Calculated properties

Calculations on orthorhombic Fe3CoNi8 (Pmmm, No. 47) (-3.6% biaxial (001) strain at constant perpendicular cell length) with MACE-MPA-0 (machine-learned potential) yield a strain energy of 47.45 meV/atom and an avg. in-plane stress (+ = tension) of -21.23 GPa.

With PBEsol, we obtain for tetragonal Rb2CaH4 (I4/mmm, No. 139) a lowest zone-center optical phonon frequency (negative if imaginary) of 58.67 1/cm.

With PW91, we obtain for trigonal ZrTaC2 (P-3m1, No. 164) (remark: doubtful: it includes the strain energy of another functional's geometry) a ΔEf of -0.81 eV atom⁻¹.

Calculations on orthorhombic BiSbTe3 (Pmc2_1, No. 26) ((001) biaxial strain, ε = -0.8%) with PBE+D3(BJ) yield a volume of 32.3 Å³/atom.

With PBEsol, we obtain for orthorhombic GeHf2O6 (C222, No. 21) (1 GPa) a CBM effective mass of 0.62 m_e.

Calculations on marcasite ferrous disulfide with PBE yield a CBM effective mass of 1.48 m_e.

Calculations on tetragonal ordered Sc0.5Al0.5N (P4/mmm, No. 123) (+2% biaxial (001) strain at constant perpendicular cell length) with PBE (remark: doubtful) yield an average high-frequency dielectric constant of 9.033.

With PBE, we obtain for tetragonal Nb5Ge3 (+2% biaxial (001) strain at constant perpendicular cell length) a density of states within about 0.4 eV of the Fermi energy of 0.474 states/eV per atom, a strain energy of 17.34 meV/atom and an avg. in-plane stress (+ = tension) of 7.903 GPa.

Calculations on orthorhombic GaAl2As3 (Imm2, No. 44) with PET-MAD-S 1.6 (machine-learned potential) yield a volume of 22.9 Å³/atom.

Calculations on rhombohedral Hf3Nb2N5 (R-3m, No. 166) (3 GPa) with MACE-MPA-0 (machine-learned potential) yield a volume of 11.3 Å³/atom.

Calculations on tetragonal Al3As2Sb (I-4m2, No. 119) with PBEsol yield a theoretical energy gap of 1.10 eV.

Calculations on monoclinic La8Ni2V2O17 (C2, No. 5) with r²SCAN yield a total magnetic moment per atom of 0.28 μ_B/atom.